Computed values

We ran harmonic transition-state theory on RPBE//rev-vdW-DF2 on the reaction AlH3(N(CH3)3)* → AlH3* + N(CH3)3* on Al/Ir-terminated IrAl(110) precovered with 2.9 CH2CHCH2 per nm² (1.02 nm² cell) (remark: the barrier may be far too high, as the path may not begin at the reactant's lowest pose; only an estimate, as no saddle converged; may be too fast, as any rise to the separated fragments isn't counted) and found that its decadic logarithm of the reactive sticking coefficient at 300 °C in the absence of blocking by the layer is 0.0.